the reaction CH2CCH2* + O* → CH2CCH* + OH* on Ir(211)
functional: harmonic transition-state theory on RPBE//rev-vdW-DF2
log10 k_fwd (s⁻¹ per site, unit coverages) at 200 °C: -2.6
log10 k_fwd (s⁻¹ per site, unit coverages) at 300 °C: 0.3
log10 k_fwd (s⁻¹ per site, unit coverages) at 400 °C: 2.3
log10 of the backward rate constant in site⁻¹ s⁻¹ at 300 °C and unit coverages: 1.0

free-standing α-Al2O3 in the corundum structure (R-3c, (01-12) slab, thickness = 8 cation layers), 4.8 × 4.8 × 13.0 Å cell setting, +2% equibiaxial strain, adsorbate-free
functional: r²SCAN+rVV10
remark: not checked against measurements
average bond length in cation layer 1 from the surface (averaged over both surfaces): 1.866 Å
average bond length in cation layer 2 from the surface (averaged over both surfaces): 1.923 Å
average bond length in cation layer 3 from the surface (averaged over both surfaces): 1.902 Å
average bond length in cation layer 4 from the surface (averaged over both surfaces): 1.915 Å

amorphous phase of Si3N4, one Ar atom, at the bottleneck of one simulation cell, centered 1.92 Å from the nearest atom of the unperturbed glass, shortest guest–host contact Ar···N 2.36 Å
functional: r²SCAN+rVV10
remark: a learned potential made the glass; bonds of the glass change; the gas only turns or shifts at the saddle; counted from a lower form of the glass; a lower path may be missing
jump length across the barrier: 0.4 Å
largest shift in position of a glass atom from before to after the hop: 1.2 Å
single-jump E_a from the less stable side (coarser settings): 0.24 eV
diffusion barrier of that individual hop from its more stable site, with coarser settings: 1.32 eV

SiH3F* → SiH3* + F* on the Si-terminated CoSi2(111) surface
functional: harmonic transition-state theory on rev-vdW-DF2
remark: this method missed its lab check on barriers
lg(k_fwd/s⁻¹) at 200 °C: 3.7
lg(k_fwd/s⁻¹) at 300 °C: 5.2
lg(k_fwd/s⁻¹) at 400 °C: 6.2
log10 of the backward rate constant in site⁻¹ s⁻¹ at 300 °C and unit coverages: 0.9
log10 of the reaction probability per incident gas molecule at 300 °C: -7.6

4H-SiC, Cu_Si defect, 4H polytype, charge 0, spin 3/2, on the hexagonal site of Si, about C3v symmetry, nucleus: Si with 4 C at 1.86 to 1.89 Å, 3.09 Å from the atom with the most spin, mean of 6 alike
functional: HSE06
remark: the isotropic part lacks core polarization
isotropic part of the ²⁹Si hyperfine tensor: 5.19 MHz
anisotropic ²⁹Si hyperfine constant b (A∥ = a + 2b): -0.52 MHz

MoO((CH3)3CN)* → MoO* + (CH3)3CN* on the Mo(321) surface
functional: harmonic transition-state theory on rev-vdW-DF2
remark: this method missed its lab check on barriers
lg(k_fwd/s⁻¹) at 200 °C: 4.8
lg(k_fwd/s⁻¹) at 300 °C: 6.2
lg(k_fwd/s⁻¹) at 400 °C: 7.3
log10 of the backward rate constant in site⁻¹ s⁻¹ at 300 °C and unit coverages: 6.2

TiN (100), bare, tricarbonyl(1,3-cyclohexadiene)ruthenium adsorbed on a full inhibitor layer of butylphosphonic acid (bound by BuPO3H2 → PC4H10O3* + ½ H2; 5.6 per nm²), less one molecule per cell,, 1.78 nm² periodic slab, gas held at 10 Pa
functional: transition-state theory on r²SCAN+rVV10
remark: not checked against measurements; with estimated vibrations
common logarithm of the fraction of sites occupied by the intact molecule at equilibrium at 250 °C, disregarding reactions: -9.3

HfO2 (monoclinic, (001) orientation) between TiN(111) electrode layers, O atom (bonded to 3 Hf at 2.03 to 2.57 Å and 1 Ti at 2.16 Å; 2.4 Å into the monoclinic HfO2(001) from the electrode's outer plane) in a stack
functional: LAK ΔSCF on r²SCAN geometries
remark: atoms' shifts narrowly missed their lab check; one small model of the interface; the shift's zero is unsure by a few tenths of an eV
O 1s XPS chemical shift referenced to the average binding energy of sites 3 to 5.5 Å from the metal in monoclinic HfO2(001): -0.74 eV

amorphous In-Ga-Zn oxide (In:Ga:Zn = 3:1:2), In atom (bonded to 6 O; to 5 O without the defect; 2.78 Å from the defect) at interstitial H (charge -1; as a hydroxyl; nearest metals Zn at 2.3 Å, In at 2.4 Å, In at 2.7 Å, In at 2.8 Å and In at 3.0 Å)
functional: HSE06 on r²SCAN geometries
remark: such values missed their lab check, which had only other elements; a learned potential made the glass; metals trap two of the electrons, and in HSE06 such forms are almost never as stable as charge +1; includes a lasting rearrangement of the glass
C_Q (e²qQ/h) of ¹¹⁵In: 280 MHz

gaseous (CF3)2CO, name: hexafluoroacetone
functional: binary-encounter-Bethe (BEB) theory on Hartree-Fock orbitals with an ωB97M-V threshold
remark: not checked against measurements
electron-impact ionization rate constant (Maxwellian EEDF, T_e = 2 eV): 2.5e-17 m³/s
electron-impact ionization rate constant (Maxwellian EEDF, T_e = 3 eV): 3.3e-16 m³/s
electron-impact ionization rate constant (Maxwellian EEDF, T_e = 5 eV): 3.7e-15 m³/s
electron-impact ionization rate constant (Maxwellian EEDF, T_e = 10 eV): 3.4e-14 m³/s

elementary step cyclo[C(CH3)(SiH3)CHCHCHCH]* → C5H4Me* + SiH3* on the silicon-terminated PtSi(011) surface (cell with b < a < c)
functional: rev-vdW-DF2
remark: this method missed its lab check
intrinsic activation energy of the surface step, from the adsorbed reactant: 1.20 eV
transition-state level on the energy profile, with the gas-phase reactant as zero: -0.60 eV

amorphous InGaZnO4 (cooled at 270 K/ps), Ga atom (bonded to 5 O; 3.36 Å from the defect) at an O vacancy (charge +2; the missing O was bonded to 2 Ga and 1 Zn; nearest metals Ga at 2.1 Å, Ga at 2.7 Å, Zn at 2.7 Å, Ga at 3.4 Å and Zn at 3.9 Å)
functional: r2SCAN
remark: such values missed their lab check; a learned potential made the glass
⁷¹Ga QCC (C_Q): 10.1 MHz
η (EFG): 0.75

gaseous Al(C2H5)F2
functional: PBE0-D3(BJ)
Al-L bond length (L = C donor atom, central Al): 1.935 Å
Al-L bond length (L = F donor atom, central Al): 1.645 Å
Knizia IAO charge on the central Al atom: 1.55 e
partial atomic charge of the central Al by Bader partitioning: 2.44 e

gaseous BaCl2⁻, doublet, anion of: barium dichloride
functional: ωB97X-D3(BJ)
zero-point vibrational energy: 0.033 eV

amorphous In-Ga oxide (In:Ga = 1:2), O atom (bonded to 3 Ga; 2.56 Å from the defect) at interstitial H (charge -1; as a hydroxyl; nearest metals Ga at 2.3 Å, Ga at 2.5 Å, In at 2.7 Å, Ga at 2.9 Å and In at 3.1 Å)
functional: LAK on r²SCAN geometries
remark: such values missed their lab check; a learned potential made the glass; metals trap two of the electrons, and in HSE06 such forms are almost never as stable as charge +1
¹⁷O quadrupole coupling constant (C_Q): 4.31 MHz

neutral F loss channel in DEA to gaseous CF3CF2CH3 leaving CH3CF2CF2⁻ as a loosely bound complex, parent molecule: 1,1,1,2,2-pentafluoropropane
functional: ωB97M-V//ωB97X-D3(BJ)
remark: not checked against measurements
thermodynamic threshold (T = 0 K): 3.89 eV

layered hexagonal phase of GaN with a scandium cation fraction of 16.7%, constrained to stay flat, +1% biaxial strain relative to the wurtzite phase's (0001) plane, one Ga40Sc8N48 SQS cell
functional: LDA
remark: the same calculation in HSE06 missed its lab check
calculated E_g (counting any defect levels): 2.07 eV

aqueous [Ta(C2H2O3)(OH)3(H2O)] complex, octahedral, singlet, ligand bound by 1 alcohol O and 1 carboxyl O; ligand, in any protonation state: glycolate
functional: B3LYP-D4/C-PCM with 12 explicit outer waters
mean bond length from Ta to the ligand's alcohol O: 1.984 Å
average distance from tantalum to the coordinated carboxyl oxygen: 2.110 Å
d_avg(Ta–OH): 1.922 Å
mean Ta–O(aqua) distance: 2.298 Å
number of hydrogen bonds accepted from the solute by outer-shell water molecules: 5
total number of HBs accepted from the outer solvating waters: 5

pristine Si(001)(2×1), band of the rock of SbH2 bonded to Si (one mode per cell) at the reacting site after the step SbH3(g) → SbH2* + H* (at the two atoms of one dimer (bare Si and bare Si)), supercell cross-section 2.4 nm²
functional: r²SCAN+rVV10
remark: the product may have lower forms
harmonic vibrational frequency: 535 cm^-1
harmonic frequency with H replaced by D: 414 cm^-1

CH3C(C)CHC(C)CH2 adsorbed on Ru(0001) precovered with 3.9 O per nm², 1.02 nm² cell
functional: rev-vdW-DF2
q_ads (Bader): -0.91 e
change in surface work function after adsorption: -0.78 eV
highest harmonic vibrational frequency of the adsorbate: 3139 cm^-1

ordered In0.125Al0.875N in Cm, Ga_Al defect, ordered-alloy cell, site 2a, N coordination number 4, mean interatomic distance to these N atoms 1.91 Å
functional: DD-RSH-CAM
only stable charge state: 0.00 e

reactant-side complex along the gas-phase abstraction path from TaF5 + CH3 to TaF4 + CH3F, multiplicity = 2
functional: ωB97M-V//ωB97X-D3(BJ)
remark: not checked against measurements; strong spin-orbit coupling is left out
relative enthalpy ΔH at 298 K (isolated reactants taken as zero): -25.9 kJ mol⁻¹

gas-phase reaction GeCl2(NH2)2 → GeCl(NH2)2 + Cl
functional: ωB97M(2)//PBE0-D3(BJ)
bond dissociation enthalpy, ΔH_298: 405.1 kJ mol⁻¹

cyclo[CH2CH2CH2CH2CHCH](ads) on W(110)
functional: r²SCAN+rVV10//rev-vdW-DF2
remark: the same calculation in rev-vdW-DF2 missed its lab check on binding energies
harmonic Gibbs free energy of adsorption at 10 Pa and 200 °C: -0.98 eV
harmonic Gibbs free energy of adsorption at 10 Pa and 300 °C: -0.70 eV
harmonic Gibbs free energy of adsorption at 10 Pa and 400 °C: -0.43 eV